Simulation summary

At the DFT (PBEsol) level, CuZnS2 (P3m1) (under +2% of biaxial strain in the (0001) plane) shows a density of states within about 0.4 eV of the Fermi energy of 0.514 states/eV per atom. According to r2SCAN meta-GGA, Hf2Ta2VC5 (R3m) has a density of states within about 0.4 eV of the Fermi energy of 0.303 states/eV per atom.